| Formula | Symmetry | Method | Result |
|---|---|---|---|
| triclinic AgMoF6 | P-1, triclinic | r2SCAN+U shifted to the HSE06 gap | principal refractive index at 589 nm (40° from a) 1.82; index of refraction at 6° to the b-axis for a wavelength of 589 nm 1.95; index of refraction at 589 nm for light polarized 43° from the c-axis 2.05 |
| orthorhombic Ho3Co2Ge3 | Cmcm, orthorhombic | DFT (r2SCAN) | single-crystal elastic constant C11 211 GPa; single-crystal elastic constant C12 71.3 GPa; single-crystal elastic constant C13 49.9 GPa; single-crystal elastic constant C22 173 GPa; single-crystal elastic constant C23 49.8 GPa; single-crystal elastic constant C33 204 GPa |